Simulation summary

crystal	space group	functional	result
ZnUF6	#12	r2SCAN+U	3d-projected electron count per Zn site in the occupied bands 9.9; occupied Zn 3d band center relative to the valence band maximum -5.15 eV; 6d-projected electron count per U site in the occupied bands 1.1; occupied U 6d band center relative to the valence band maximum -5.60 eV; 5f-projected electron count per U site in the occupied bands 2.6; occupied U 5f band center relative to the valence band maximum -1.14 eV
Mn2PtGa	#123	r2SCAN	3d-projected electron count per Mn site in the occupied bands 5.6; centre of gravity of the occupied Mn 3d states with respect to the Fermi energy -3.16 eV; 5d-projected electron count per Pt site in the occupied bands 9.0; centre of gravity of the occupied Pt 5d states with respect to the Fermi energy -3.91 eV; 4s-projected electron count per Ga site in the occupied bands 1.3; centre of gravity of the occupied Ga 4s states with respect to the Fermi energy -7.12 eV
Ni3Pt3Sn2	#47	r2SCAN	5p-projected electron count per Sn site in the occupied bands 2.7; centre of gravity of the occupied Sn 5p states with respect to the Fermi energy -4.95 eV
Ag5Au2Bi	#71	r2SCAN	6p-projected electron count per Bi site in the occupied bands 3.4; centre of gravity of the occupied Bi 6p states with respect to the Fermi energy -3.50 eV
NaNi(SO4)F	#15	r2SCAN+U	3d-projected electron count per Ni site in the occupied bands 8.2; occupied Ni 3d band center relative to the valence band maximum -2.06 eV; 3p-projected electron count per S site in the occupied bands 1.2; occupied S 3p band center relative to the valence band maximum -6.39 eV; 2p-projected electron count per O site in the occupied bands 5.0; occupied O 2p band center relative to the valence band maximum -3.10 eV
YCu5Ga2	#71	r2SCAN	4d-projected electron count per Y site in the occupied bands 2.1; centre of gravity of the occupied Y 4d states with respect to the Fermi energy -2.40 eV; 3d-projected electron count per Cu site in the occupied bands 9.7; centre of gravity of the occupied Cu 3d states with respect to the Fermi energy -3.21 eV; 4s-projected electron count per Ga site in the occupied bands 1.3; centre of gravity of the occupied Ga 4s states with respect to the Fermi energy -6.84 eV
C7H9ClN4O4S	#2	r2SCAN+rVV10	2p-projected electron count per C site in the occupied bands 2.6; occupied C 2p band center relative to the valence band maximum -5.52 eV; 1s-projected electron count per H site in the occupied bands 0.6; occupied H 1s band center relative to the valence band maximum -7.04 eV; 2p-projected electron count per O site in the occupied bands 4.7; occupied O 2p band center relative to the valence band maximum -3.68 eV
CeNiSn	#194	r2SCAN	5d-projected electron count per Ce site in the occupied bands 2.3; centre of gravity of the occupied Ce 5d states with respect to the Fermi energy -2.21 eV; 4f-projected electron count per Ce site in the occupied bands 1.1; centre of gravity of the occupied Ce 4f states with respect to the Fermi energy -0.31 eV; 3d-projected electron count per Ni site in the occupied bands 8.9; centre of gravity of the occupied Ni 3d states with respect to the Fermi energy -1.52 eV